Computed values

Task: estimate the r²SCAN result for WSi2 (I4/mmm) (C11b structure, in shear on (110) along [1-11], other stresses relaxed).
Answer: separation of the tungsten–silicon neighbours most extended by the load when sheared to 17.5% strain 2.825 Å, separation of the tungsten–silicon neighbours most extended by the load when sheared to 21% strain 2.887 Å, separation of the tungsten–silicon neighbours most extended by the load when sheared to 24.5% strain 2.954 Å and separation of the tungsten–silicon neighbours most extended by the load when sheared to 28% strain 3.027 Å